Sc₇Rh₂Se₂(010) surface in Imm2, no. 44, 21.0-Å-thick slab; vdW-DF3-opt2; density of states N(E) averaged over approximately EF ± 0.2 eV: 0.936 states/eV per atom
RbIO₂F₂(100) surface in Pca2₁, no. 29, 8.4-Å-thick slab; DFT-HSE06; calculated direct band gap: 5.706 eV
AuCuSn2 in R-3; DFT-HSE06; density of states N(E) averaged over approximately EF ± 0.4 eV: 0.295 states/eV per atom
ZrCoPt₂ in I4/mmm, no. 139; r²SCAN+rVV10; density of states N(E) averaged over approximately EF ± 0.2 eV: 0.398 states/eV per atom; mean Fermi speed: 5.001 10⁵ m/s; spin polarisation of the electronic states near the Fermi level: -9.72 %; maximum local spin moment: 1.865 μB
BaAg2Bi2 in P4/nmm, (100) surface, 4.9 Å film; DFT-HSE06; calculated energy gap: 0.00 eV
CaSc₄Pd₅, (110) slab, ~9 Å thick, indexed on the ordered crystal's axes; DFT-PBEsol; a-axis lattice constant: 4.680 angstrom; length of lattice vector b: 16.60 angstrom; mean NN distance: 2.707 angstrom; thickness between the outermost atoms: 7.630 angstrom
Ga2Al2As3Sb in Cmm2, neutral As vacancy (site 1 of 2), 32-atom cell, from the pure elements; PBEsol+D3 (remark: doubtful: it includes the strain energy of another functional's geometry); E_f: 3.09 eV
Pb₃S₂I₂, (110) slab, approximately 12 Å thick, indexed in the ordered unit cell, with Sn on the outermost Pb sites; DFT-HSE06; IP: 6.02 eV